Calculated properties

[PBEsol+U] Ba3CaTi4O12 (Im-3m, cubic): electron band mass = 0.63 m_e
[PBEsol] Cu2Ga2S3Se (C2, monoclinic), substitutional Pd impurity at the Cu site, Pd doping level: 25%: a-axis lattice constant = 12.03 Å, lattice parameter b = 5.389 Å, unit-cell edge length c = 5.408 Å, average distance from the impurity site to the 4 nearest atoms = 2.380 Å, volumetric strain based on volume per atom = 1.560 %
[LDA] PtPdNi2Ge4 (Pm, monoclinic) (remark: doubtful: it includes the strain energy of another functional's geometry): E_f = -0.44 eV atom⁻¹
[PBE+D3] BP, (110) film, about 8 Å thick, with Sb for the outermost P: density of states N(E) averaged over approximately E_F ± 0.2 eV = 0.256 states/eV per atom
[MACE-MPA-0 (machine-learned potential)] FePt3Ni2 (P4/mmm): cell volume per atom = 13.7 Å³/atom
[PBEsol] GaAlP2 (Pm, monoclinic): cell volume per atom = 20.3 Å³/atom
[SevenNet-l3i5+D3(BJ) (machine-learned potential)] ScInO3 (R3c): Hill shear modulus = 65.72 GPa, E_Hill = 174.3 GPa, stiffness matrix element C11 = 275.1 GPa, stiffness matrix element C12 = 145.3 GPa, stiffness matrix element C13 = 116.8 GPa, stiffness matrix element C33 = 213.7 GPa
[PET-MAD-S 1.6 (machine-learned potential)] In5AlN4As2 (Cm, monoclinic): E_f = -0.19 eV atom⁻¹